Computed values

Q: What does ωB97X-D3(BJ) give for gaseous Co(CO)(NO)(PMe3) (name: carbonyl(nitrosyl)(trimethylphosphine)cobalt)?
A: The Co–C distance (center to ligand) is 1.806 angstrom, the Co–N interatomic distance is 1.713 angstrom, the Co–P interatomic distance is 2.245 angstrom, the ∠C–Co–N is 126 deg, the ∠C–Co–P is 106 deg and the ∠N–Co–P is 119 deg.